First-principles data

Compound, Symmetry, Case, Method, Volume [A^3/atom]
NiAs-type scandium monotelluride, -, -2% (11-20) biaxial strain, MACE-MPA-0 (machine-learned potential), 25.1
Hg2Se2TeZn, No. 119, -, revPBE0, 29.5
YZn3As3, P63/mmc, -, r2SCAN, 21.3
CsSbSr, No. 129, -, PET-OMat-S+D3(BJ) (machine-learned potential), 46.5
ordered As2Se1.5Te1.5, No. 8, -, r2SCAN+D3(BJ), 25.8
Ca2In3Sn, No. 8, -, HSE06, 27.9
AgZn5, No. 189, -, rVV10, 15.6
As3In7N3Sb, No. 44, -, HSEsol, 22.1
HfN4Zr2, No. 8, -, PBEsol, 13.2
Zn2Sn2AsBi2Sb, P1, -, r2SCAN, 31.3
Pd2TaW, No. 99, -, PBEsol, 15.6
ordered AlP0.5As0.5, No. 156, uniaxial strain ∥ [0001]: +3%, SevenNet-0+D3(BJ) (machine-learned potential), 21.8
GaAlN2, P4/nmm, -, r2SCAN, 8.8
Hg8SSe7, P3m1, -, r2SCAN, 29.1
Al3PSb2, I-4m2, at 6 GPa, PBEsol+D3, 24.0
Ba2P, I41/amd, -, r2SCAN+SOC, 48.9